{"compound": "(110) face of molybdenum with 0.5 monolayer of atomic oxygen in a (2×1) superstructure on threefold-coordinated hollow sites", "system": "reaction TiCl4 → TiCl3* + Cl* (dissociative adsorption), 1.12 nm² surface cell", "method": "rev-vdW-DF2//r²SCAN+rVV10", "remark": "not checked against measurements", "E_rxn (product vs. separated reactants) [eV]": -2.14, "reaction energy relative to the separated reactants, product at the best site found [eV]": -2.66}
{"compound": "elementary step Ru(CH₂CHCH₂)₂* + H* → Ru(CH₂CHCH₂)* + CH₃CHCH₂* on Ru(0001)", "method": "RPBE//rev-vdW-DF2", "remark": "this method puts whole depositions too far uphill", "surface reaction energy ΔE, each adsorbate in its own cell [eV]": -0.45}
{"compound": "the reaction CCHCHCHCCH2CH2CO* → CCHCHCHCCHCH2CO* + H* on Rh(111)", "method": "RPBE//rev-vdW-DF2", "remark": "not checked against measurements", "surface reaction energy ΔE, each adsorbate in its own cell [eV]": 0.14}
{"compound": "amorphous SiO2 with 4.1 OH per nm²", "system": "reaction O-H* + (O)2GaEt* → (O)3Ga* + C2H6 (later ligand exchange; following O-H* + GaEt3 → O-GaEt2* + C2H6 and then O-H* + O-GaEt2* → (O)2GaEt* + C2H6; the grafted Ga is bonded to two O of the surface), 1.45 nm² cell", "method": "r²SCAN+rVV10", "remark": "not checked against measurements; may be largely strain; one patch of a glass that a learned potential made", "energy of reaction to the separated products [eV]": 1.02, "reaction energy to the adsorbed products, before desorption [eV]": 0.62, "E_des (product) [eV]": 0.40}
{"compound": "clean TiN (100) facet", "system": "reaction C5H7O2* + H2O → Hacac + OH* at a full inhibitor layer of acetylacetone (enol) (bound by Hacac → C5H7O2* + ½ H2; 3.4 per nm²), 1.78 nm² supercell", "method": "r²SCAN+rVV10", "remark": "this method missed its lab check on layers' densities and losses", "ΔE_rxn (separated reactants → adsorbed products) [eV]": -0.40, "reaction energy to the fully separated products, referenced to the separated reactants [eV]": 0.96, "byproduct desorption energy, E_des [eV]": 1.36}
{"compound": "adsorbed SiI + adsorbed H → adsorbed HI + adsorbed Si over Cu(111)", "method": "RPBE//rev-vdW-DF2", "remark": "not checked against measurements", "surface reaction energy ΔE, each adsorbate in its own cell [eV]": 1.54}